Computed values

Within HSE06, Zn4NiAu in P4/mmm is found to have a density of states within about 0.2 eV of the Fermi level of 0.236 states/eV per atom.
Within optB88-vdW, orthorhombic Au3Zn in Cmmm is found to have a density of states within about 0.2 eV of the Fermi level of 0.316 states/eV per atom and a mean Fermi velocity of 9.098 10⁵ m/s.
Within HSE06, orthorhombic Ba2SrCa in Cmm2 is found to have a density of states within about 0.2 eV of the Fermi level of 0.973 states/eV per atom.
Within PBEsol, orthorhombic LaMgZn2 in Amm2 is found to have a density of states within about 0.2 eV of the Fermi level of 0.546 states/eV per atom, a mean Fermi velocity of 3.752 10⁵ m/s, a shear modulus (Hill average) of 15.06 GPa, a Young's modulus (Hill average) of 40.50 GPa, a Drude plasma energy (mean over directions) of 3.269 eV and a resistivity times mean free path, ρλ (mean over directions) of 21.13 10⁻¹⁶ Ω m².
Within r2SCAN+D3(BJ)-ATM, tetragonal Mg3ScAg4 in P4/mmm is found to have a density of states within about 0.2 eV of the Fermi level of 0.433 states/eV per atom.
orthorhombic Co3Al2B2 in Cmmm was studied in LDA, where its density of states within about 0.2 eV of the Fermi level equals 0.654 states/eV per atom.
Within PBEsol, β-molybdenum monoboride ((001) biaxial strain, ε = +1.6%) is found to have a density of states within about 0.2 eV of the Fermi level of 0.486 states/eV per atom, a mean Fermi velocity of 5.655 10⁵ m/s, an energy relative to the unstrained cell of 9.767 meV/atom and a mean in-plane stress, positive in tension of 9.334 GPa.
tetragonal LaIrGa3 in I4mm was studied in r²SCAN, where its density of states within about 0.2 eV of the Fermi level equals 0.553 states/eV per atom.